Simulation summary

- β-Si₃N₄(0001) surface with 6.0 NH₂ and 6.0 NH groups per nm², C atom (in C6H16HfN2; bonded to 3 H and C; one of 2 alike) of the adsorbed product of the step N-H* + N-Hf(NEtMe)3* → (N)2Hf(NEtMe)2* + HNEtMe (earlier: Hf(NEtMe)4 binds at N-H and loses NEtMe as HNEtMe), coverage 0.67 per nm²: PBEsol ΔSCF on r2SCAN+rVV10 geometries (remark: not checked against measurements; the product may have lower forms) core-level C 1s binding-energy shift (relative to C bonded to 3 H and C in gaseous Hf(NEtMe)4) -1.19 eV
- Ru(0001) (clean surface), C atom (in C14H16Ru; bonded to 2 H and 2 C; one of 2 alike) of reacted Ru(EtCp)2 (split into C14H16Ru (on Ru) and 2 × H (on Ru)), coverage 0.99 per nm²: r2SCAN ΔSCF on r2SCAN+rVV10 geometries (remark: not checked against measurements; other products may be lower; the hole is probably overscreened in this small cell; a charge-transfer final state, so the main line may lie higher) core-level C 1s binding-energy shift (relative to C bonded to 2 H and 2 C in gaseous Ru(EtCp)2, after adding the adsorbate-free surface's work function) 0.28 eV, final-state (screening) part of the C 1s shift (relative to C bonded to 2 H and 2 C in gaseous Ru(EtCp)2, after adding the adsorbate-free surface's work function) -1.39 eV
- 4H-silicon carbide (No. 186), nearest-neighbor P_C–Hᵢ pair, 4H polytype, charge 0, on the C site with 4 Si at 1.89 Å, atom: C with 4 Si at 1.86 to 1.89 Å, 2.3 Å from the defect: PBEsol ΔSCF on r2SCAN geometries (remark: such values missed their lab check) core-level C 1s binding-energy shift (relative to the same site in the perfect crystal) -0.33 eV, core-level C 1s binding-energy shift (relative to the mean over C's sites in the perfect crystal) -0.30 eV
- am-HfO₂ with a surface OH concentration of 6.7 per nm², C atom (bonded to 3 H and O; one of 4 alike) of intact adsorbed Hf(OMe)4, coverage 0.84 per nm²: HSE06 ΔSCF on r2SCAN+rVV10 geometries (remark: not checked against measurements; one small patch, and a learned potential made the glass) core-level C 1s binding-energy shift (relative to C bonded to 3 H and O in gaseous Hf(OMe)4) -1.32 eV
- bare Si(100), with buckled dimers (p(2×2)), C atom (bonded to H and 2 C; one of 3 alike) of intact adsorbed aniline, coverage 0.85 per nm²: r2SCAN ΔSCF on r2SCAN+rVV10 geometries (remark: not checked against measurements; less sure, as electrons probably drifted into a level that the hole pulls down) core-level C 1s binding-energy shift (relative to C bonded to H and 2 C in gaseous aniline, 1.39 and 1.39 Å from its heavy neighbours) -0.50 eV, final-state (screening) part of the C 1s shift (relative to C bonded to H and 2 C in gaseous aniline, 1.39 and 1.39 Å from its heavy neighbours) -1.89 eV
- am-Al₂O₃ with a surface OH concentration of 7.2 per nm², C atom (bonded to 3 H and Al) of intact adsorbed AlMeCl2, coverage 0.90 per nm²: HSE06 ΔSCF on r2SCAN+rVV10 geometries (remark: not checked against measurements; one small patch, and a learned potential made the glass; the surface is metastable, as it has a lower form) core-level C 1s binding-energy shift (relative to C bonded to 3 H and Al in gaseous AlMeCl2) -1.64 eV
- Cu(100) (clean surface), C atom (bonded to H and 2 C, and to Cu of the surface; one of 3 alike) of intact adsorbed pyridine, coverage 0.99 per nm²: PBEsol ΔSCF on r2SCAN+rVV10 geometries (remark: not checked against measurements) core-level C 1s binding-energy shift (relative to C bonded to H and 2 C in gaseous pyridine, 1.39 and 1.39 Å from its heavy neighbours, after adding the adsorbate-free surface's work function) -2.02 eV
- 0.5 ML O(3-fold hollow)/Mo(110)-(2×1), C atom (bonded to 3 H and N; one of 4 alike) of intact adsorbed SiMe2(NMe2)2, coverage 0.89 per nm²: PBEsol ΔSCF on r2SCAN+rVV10 geometries (remark: not checked against measurements) core-level C 1s binding-energy shift (relative to C bonded to 3 H and N in gaseous SiMe2(NMe2)2, after adding the adsorbate-free surface's work function) -0.57 eV
- α-cristobalite SiO₂ (101) with silanol number αOH = 4.9 nm⁻² (single silanols), C atom (in C4H12NO3Si; bonded to 3 H and Si) of the adsorbed product of the step O-SiMe2(NMe2)* + O3 → O-SiMe(NMe2)(CH2-OOOH)* (earlier: SiMe2(NMe2)2 binds at O-H and loses NMe2 as HNMe2), coverage 0.61 per nm²: HSE06 ΔSCF on r2SCAN+rVV10 geometries (remark: not checked against measurements; the product may have lower forms) core-level C 1s binding-energy shift (relative to C bonded to 3 H and Si in gaseous SiMe2(NMe2)2) 0.57 eV
- clean CoSi₂(111) surface with Si–Co–Si trilayer termination, C atom (in C4F5; bonded to F and 2 C) of reacted hexafluorobutadiene (split into C4F5 (on Co and Si) and F (on Si)), coverage 0.91 per nm²: RPBE ΔSCF on r2SCAN+rVV10 geometries (remark: not checked against measurements; other products may be lower) core-level C 1s binding-energy shift (relative to C bonded to 2 C and F in gaseous C4F6, after adding the adsorbate-free surface's work function) -3.71 eV
- AlN(101̄0) with one OH on each surface Al atom and one H on each surface N atom, C atom (in C3H9Si; bonded to 3 H and Si; one of 3 alike) of the adsorbed product of the step O-H* + SiMe3(NMe2) → O-SiMe3* + HNMe2, coverage 1.08 per nm²: HSE06 ΔSCF on r2SCAN+rVV10 geometries (remark: not checked against measurements; the surface is metastable, as it has a lower form; the product may have lower forms) core-level C 1s binding-energy shift (relative to C bonded to 3 H and Si in gaseous SiMe3(NMe2)) -0.89 eV
- surface-hydroxylated m-ZrO₂(1̄11) (4.5 OH_br/nm²), C atom (in CHO2; bonded to H and 2 O) of reacted HCOOH (split into CHO2 (on Zr) and H (on O)), coverage 0.75 per nm²: HSE06 ΔSCF on r2SCAN+rVV10 geometries (remark: not checked against measurements; other products may be lower; less sure, as electrons probably drifted into a level that the hole pulls down) core-level C 1s binding-energy shift (relative to C bonded to H and 2 O in gaseous HCOOH) -1.98 eV
- bare NiSi(010), in the setting Pnma, whose b is the shortest axis, C atom (in C8H13Pt; bonded to 3 H and C) of reacted Pt(MeCp)Me3 (split into C8H13Pt (on Si) and CH3 (on Si)), coverage 0.89 per nm²: PBEsol ΔSCF on r2SCAN+rVV10 geometries (remark: not checked against measurements; the thin slab distorts; the surface is metastable, as it has a lower form; other products may be lower; the hole is probably overscreened in this small cell; a charge-transfer final state, so the main line may lie higher) core-level C 1s binding-energy shift (relative to C bonded to 3 H and C in gaseous Pt(MeCp)Me3, after adding the adsorbate-free surface's work function) -0.29 eV
- bare (101̄0) face of GaN, C atom (in C2H6N; bonded to 3 H and N; one of 2 alike) of the adsorbed product of the step SiMe3(NMe2) → SiMe3* + NMe2*, coverage 1.01 per nm²: HSE06 ΔSCF on r2SCAN+rVV10 geometries (remark: not checked against measurements; the product may have lower forms) core-level C 1s binding-energy shift (relative to C bonded to 3 H and N in gaseous SiMe3(NMe2)) -1.32 eV
- am-InGaZnO₄ with a surface OH concentration of 6.9 per nm², C atom (in CH4GaO; bonded to 3 H and Ga) of the adsorbed product of the step O-GaMe2* + H2O → O-GaMe(OH)* + CH4 (earlier: GaMe3 binds at O-H and loses Me as CH4), coverage 0.86 per nm²: HSE06 ΔSCF on r2SCAN+rVV10 geometries (remark: not checked against measurements; one small patch, and a learned potential made the glass; the surface is metastable, as it has a lower form; the product may have lower forms) core-level C 1s binding-energy shift (relative to C bonded to 3 H and Ga in gaseous GaMe3) -0.07 eV
- Ir(111) (clean surface), C atom (bonded to 3 H and C; one of 4 alike) of intact adsorbed Si(OEt)4, coverage 0.98 per nm²: RPBE ΔSCF on r2SCAN+rVV10 geometries (remark: not checked against measurements) core-level C 1s binding-energy shift (relative to C bonded to 3 H and C in gaseous Si(OEt)4, after adding the adsorbate-free surface's work function) -0.44 eV